First-principles data

Formula  Symmetry  Method  Result
SrRuZn₃  C2/m  r2SCAN  absorption cross section per unit volume of a small sphere in water from 400 to 700 nm 18 μm²/μm³; absorption cross section per unit volume of a small sphere in water from 700 to 1350 nm 5.8 μm²/μm³
orthorhombic MnCoSi  Pnma  r2SCAN  logarithmic volume derivative of the magnetic moment 0.55; bulk modulus 162 GPa